DFT results

tetragonal FeRhPd (P4/nmm) / PBEsol+SOC / magnetic moment 1.0 μB per atom
monoclinic HfZrVS₆ (Cm) / HSEsol / magnetic moment 0.1 μB per atom
tetragonal Y₃Co₂Zn (P4/mmm) / DFT (PBEsol) / magnetic moment 0.1 μB per atom
orthorhombic U₂O₂Cl₅ (Cmmm) / PBEsol+U / magnetic moment 0.3 μB per atom